BiSbSe2Te [P21/m]; BEEF-vdW; mean atomic volume 33.4 Å³ per atom
AuBrRb2 [P4/mmm]; PET-OMat-S (machine-learned potential) (remark: without LO-TO splitting); ω_max(Γ) 98 cm⁻¹
In3GaP4 [P3m1]; HSE; mean atomic volume 24.4 Å³ per atom
CoGaSn [F-43m]; LDA (remark: without LO-TO splitting); ω_max(Γ) 218 cm⁻¹
ordered Rb0.5K0.5TlIn2Te2 [C2/m], in the RbKTl2Au4Te4 lattice; SevenNet-l3i5 (machine-learned potential) (remark: without LO-TO splitting); ω_max(Γ) 159 cm⁻¹
ordered VGe0.25Sn0.75 [P-43m]; AM05 (remark: not the ground state); mean density of states in a window of roughly ±0.2 eV centred on E_F 2.760 states/eV per atom; near-E_F spin polarization 43.34 %; maximum local spin moment 1.530 μB
Ba2ScSbO6 [Fm-3m]; GGA-PBEsol; mean atomic volume 13.7 Å³ per atom
PV [P-6m2]; PBEsol+DMFT; maximum long-time d-shell magnetic moment in the paramagnetic phase 0.075 μB; largest instantaneous d-electron local moment 1.836 μB; m*/m_band 1.230